Calculated properties

| compound | space group | system | functional | conduction band minimum below the vacuum level [eV] | measured |
|---|---|---|---|---|---|
| CdInAlO4 | R3m | (11-20) surface, slab thickness = 5.0 Å | GGA-PBE | 4.69 | - |
| AlGa2As3 | P3m1 | (11-20) surface, slab thickness = 6.0 Å | HSE06@PBE | 4.61 | - |
| chalcopyrite copper aluminum disulfide | - | (1 1 0) surface, slab thickness = 5.6 Å | LDA | 4.66 | - |
| monoclinic hafnium oxide | - | (0 0 1) surface, slab thickness = 10.3 Å | GGA-PBE | 3.26 | HfO2 (phase not stated): electron affinity = 2.7 eV |
| chalcopyrite CuAlSe2 | I-42d | (110) surface, 10.0 Å film | r2SCAN+D3(BJ)-ATM | 4.00 | - |
| Al4P3As | R3m | (11-20) surface, 7.9 Å film | GGA-PBE | 4.31 | - |
| B2NP | P3m1 | (11-20) surface, slab thickness = 7.2 Å | HSE06 | 3.48 | - |
| lithium arsenide | Fm-3m | (1 1 0) surface, slab thickness = 15.2 Å | HSE03 | 2.68 | - |
| In2SeS | Pm | 2D sheet, layer count 2 | LDA | 4.80 | - |
| SnSi3 | P3m1 | (11-20) surface, 4.1 Å thick hydrogen-passivated film | GGA-PBE | 2.85 | - |
| WC-type zirconium monotelluride | - | (11-20) surface, slab thickness = 7.6 Å | GGA-PBEsol | 3.83 | - |
| ZrSiC2 | Pmc21 | (0 1 0) surface, slab thickness = 6.2 Å | GGA-PBEsol | 3.66 | - |
| c-boron nitride | - | (1 1 0) surface, slab thickness = 3.8 Å | PBE0@PBE | 4.90 | BN (cubic, F-43m): electron affinity = -0.3 eV |
| yttrium tantalate | I-4m2 | (1 0 0) surface, slab thickness = 4.0 Å | GGA-PBEsol | 2.75 | - |
| YScO3 | P21/m | (010) surface, 5.6 Å film | r²SCAN | 1.16 | - |
| In2NAs | P3m1 | (11-20) surface, 7.7 Å film | GGA-PBEsol | 4.56 | - |